6-layer stack of BN in Ab Bc Ca Ab Bc Ab stacking, stacking listed bottom to top, anions in uppercase
functional: r2SCAN+rVV10
remark: not checked against measurements
per-interface interlayer cohesive energy: 21.70 meV Å⁻²